Ce3AlN [Pm-3m]
functional: PBEsol
density: 6.95 g/cm³
energy above competing phases: 28 meV/atom
states at Fermi level: 1.68 per eV per atom

Tl$_4$OTe [P2$_1$/m, no. 11]
functional: r2SCAN+rVV10
density: 8.81 g/cm³
energy above competing phases: 69 meV/atom
cohesive energy: 2.92 eV/atom

Ta$_5$Mo$_4$Fe [P4/mmm, no. 123]
functional: r2SCAN
density: 13.75 g/cm³
energy above competing phases: 19 meV/atom
cohesive energy: 6.86 eV/atom
states at Fermi level: 0.54 per eV per atom

alpha-BaCu$_2$S$_2$
functional: r2SCAN+rVV10
density: 5.76 g/cm³
energy above competing phases: -9 meV/atom
cohesive energy: 4.46 eV/atom

Cu2CdGeTeSe3 [Cm]
functional: r2SCAN+rVV10
density: 5.84 g/cm³
energy above competing phases: 17 meV/atom
cohesive energy: 3.37 eV/atom

Zr$_2$InC MAX phase
functional: r2SCAN
density: 6.98 g/cm³
energy above competing phases: -37 meV/atom
cohesive energy: 6.17 eV/atom
states at Fermi level: 0.26 per eV per atom
measured: density 7.1 g/cm³ (theoretical density from lattice parameters)

Sr$_8$Ca$_{15}$ScSb$_{16}$ [Cm, no. 8]
functional: HSEsol
density: 3.89 g/cm³
energy above competing phases: 24 meV/atom

Ba2P2O7 [Pnma]
functional: r2SCAN+rVV10
density: 4.17 g/cm³
energy above competing phases: -13 meV/atom
cohesive energy: 5.92 eV/atom
measured: density 3.9 g/cm³ (orthorhombic, 293 K)

Dy4Ni3Ga [Pmm2]
functional: r2SCAN
density: 9.08 g/cm³
energy above competing phases: 23 meV/atom
states at Fermi level: 0.57 per eV per atom

Zr3Fe4Si4 [Immm], no spin
functional: r2SCAN
density: 6.54 g/cm³
cohesive energy: 5.46 eV/atom
states at Fermi level: 0.838 per eV per atom

BaW$_2$O$_6$(TeO$_3$) [Pnma, no. 62]
functional: r2SCAN
density: 6.65 g/cm³
energy above competing phases: -8 meV/atom
cohesive energy: 5.81 eV/atom

ScZr$_2$Sb [P4$_2$/mmc, no. 131]
functional: r2SCAN
density: 6.53 g/cm³
energy above competing phases: 149 meV/atom
cohesive energy: 4.97 eV/atom
states at Fermi level: 0.95 per eV per atom

ZnNi$_7$Al$_{16}$O$_{32}$ [Cm, no. 8]
functional: r2SCAN+U
density: 4.46 g/cm³
energy above competing phases: 51 meV/atom

Cu5Al [P-62m]
functional: r2SCAN
density: 8.05 g/cm³
energy above competing phases: -1 meV/atom
cohesive energy: 3.98 eV/atom
states at Fermi level: 0.27 per eV per atom

Zr$_5$Sn$_4$ [P6$_3$/mcm, no. 193]
functional: r2SCAN
density: 7.69 g/cm³
energy above competing phases: -38 meV/atom
cohesive energy: 5.23 eV/atom
states at Fermi level: 0.48 per eV per atom

Nb5GaC2 [Immm]
functional: r2SCAN
density: 7.99 g/cm³
energy above competing phases: 203 meV/atom
cohesive energy: 6.66 eV/atom
states at Fermi level: 0.34 per eV per atom

CaCu2Sn2 [P4/nmm]
functional: r2SCAN
density: 6.41 g/cm³
energy above competing phases: 33 meV/atom
cohesive energy: 3.59 eV/atom
states at Fermi level: 0.35 per eV per atom

Co$_2$Pd [I4/mmm, no. 139]
functional: r2SCAN
density: 10.07 g/cm³
energy above competing phases: 64 meV/atom
cohesive energy: 4.47 eV/atom
states at Fermi level: 0.80 per eV per atom

SrAgIn$_4$ [Cmcm, no. 63]
functional: r2SCAN+rVV10
density: 7.15 g/cm³
cohesive energy: 2.97 eV/atom
states at Fermi level: 0.294 per eV per atom

TmBi [Fm-3m]
functional: r2SCAN
density: 10.39 g/cm³
energy above competing phases: -318 meV/atom
states at Fermi level: 0.11 per eV per atom

Cs24Cr7O24(AsO4) [P1]
functional: HSE06
density: 4.70 g/cm³
energy above competing phases: 16 meV/atom

Mg$_2$Rh$_3$In [Cmmm, no. 65]
functional: r2SCAN
density: 8.52 g/cm³
energy above competing phases: 9 meV/atom
cohesive energy: 4.24 eV/atom
states at Fermi level: 0.38 per eV per atom

CaRh6GeSb3 [P-6m2]
functional: r2SCAN
density: 9.53 g/cm³
energy above competing phases: -2 meV/atom
cohesive energy: 4.84 eV/atom
states at Fermi level: 0.45 per eV per atom

Mn$_4$FeAl$_5$ [P4/mmm, no. 123]
functional: r2SCAN
density: 4.99 g/cm³
energy above competing phases: 12 meV/atom
cohesive energy: 3.86 eV/atom
states at Fermi level: 0.46 per eV per atom

LaMgGa3 [I-4m2]
functional: r2SCAN
density: 5.84 g/cm³
energy above competing phases: 5 meV/atom
cohesive energy: 3.40 eV/atom
states at Fermi level: 0.46 per eV per atom

Na$_7$Sr$_8$Mn$_8$AgH$_{48}$ [Cm, no. 8]
functional: r2SCAN
density: 3.00 g/cm³
energy above competing phases: 11 meV/atom
cohesive energy: 2.59 eV/atom

KInCr$_2$O$_8$ [R$\bar{3}$, no. 148]
functional: r2SCAN+rVV10
density: 3.90 g/cm³
energy above competing phases: -44 meV/atom
cohesive energy: 4.76 eV/atom

Ba$_4$As$_3$ [I$\bar{4}$3d, no. 220]
functional: r2SCAN
density: 5.17 g/cm³
energy above competing phases: 46 meV/atom
cohesive energy: 3.70 eV/atom
states at Fermi level: 1.17 per eV per atom

KSrBi$_2$O$_6$ [I$\bar{4}$2m, no. 121]
functional: r2SCAN
density: 7.09 g/cm³
energy above competing phases: 16 meV/atom
cohesive energy: 4.06 eV/atom
states at Fermi level: 0.09 per eV per atom

Ti$_5$In [Cmmm, no. 65]
functional: r2SCAN
density: 5.44 g/cm³
energy above competing phases: 7 meV/atom
states at Fermi level: 0.78 per eV per atom

Hf$_5$N$_2$ [C2/c, no. 15]
functional: PBEsol
density: 13.55 g/cm³
energy above competing phases: 17 meV/atom
states at Fermi level: 0.58 per eV per atom

Sc2Ni2Pb [Cmmm]
functional: r2SCAN
density: 7.68 g/cm³
energy above competing phases: 10 meV/atom
cohesive energy: 4.53 eV/atom
states at Fermi level: 0.62 per eV per atom